Calculated properties

With r2SCAN+rVV10, we obtain for a surface O atom (bonded to 5 La; 3.3 Å below the adsorbate-free surface's top heavy atom) beside reacted F2 (split into 2 × F (on La)) on hydroxylated (0001) slab of hexagonal La₂O₃ (OH coverage: 10.0 nm⁻²) (0.83 nm⁻² coverage) (remark: one of several forms of this termination; the surface is metastable, as it has a lower form; other products may be lower) a minimum bond distance r_min(O–La) of 2.42 Å and a d_max(O–La) of 3.07 Å.